Computed values

karelianite (vanadium trioxide) | SCAN | density of states within about 0.2 eV of the Fermi energy: 0.405 states/eV per atom | electron spin polarization in an energy window around E$_{F}$: 100 % | maximum spin magnetic moment on a single atom: 1.889 μ_B [measured: ordered moment 1.2 μB (for V)]